DFT results

Formula & Case & Method & Remark & log10(net TOF / s⁻¹) at 250 °C, without competing reactions & log10(net TOF / s⁻¹) at 400 °C, without competing reactions & log10(net TOF / s⁻¹) at 550 °C, without competing reactions \\
\hline
non-crystalline Si$_3$N$_4$ with 4.3 surface NH$_2$ and 4.3 surface NH per square nanometer & reaction N-H* + MoO2Cl2 → N-MoO2Cl* + HCl at a full inhibitor layer of phenol (bound by phenol → C6H5O* + H*; 1.7 per nm²), less one molecule per cell,, 1.16 nm² supercell, gas pressure 10 Pa & transition-state theory on HSE06-D3(BJ)//r2SCAN+rVV10 & not checked against measurements; its edge-sharing tetrahedra may be unusually reactive; one patch of a glass that a learned potential made; the slab has a lower form; with estimated vibrations & 3.5 & 3.5 & 2.7 \\
W(110) (clean surface) & reaction MoF6 → MoF5* + F* at a full inhibitor layer of pyridine (bound by pyridine → C5H4N* + ½ H2; 4.7 per nm²), less one molecule per cell,, 1.48 nm² supercell, gas pressure 10 Pa & transition-state theory on r2SCAN+rVV10 & not checked against measurements; from a constrained structure, not a true saddle; the adsorbed precursor is ionized, so this holds only at about one per cell; the inhibitors move aside, over an unknown barrier; the rate leaves out the wait in a deeper state, so may be far too fast; the top may be a constrained point on the way into the layer; with estimated vibrations & 4.2 & 4.1 & 4.1 \\